Simulation summary

amorphous Mo54Si36O10 (a-Mo54Si36O10), structure obtained by quenching the liquid by PBEsol (remark: a learned potential made the glass) → density 7.52 g/cm³
solid Mo(C11H14)(CO)3 (C11H14 has SMILES CC1Cc2ccccc2C1C), molecular crystal, space group P212121, 4 formula units per primitive cell, hypothetical packing copied from the Cr analogue by rev-vdW-DF2 → density 1.633 g/cm³, shortest lattice constant 7.390 Å, middle lattice constant 9.883 Å, longest lattice constant 18.171 Å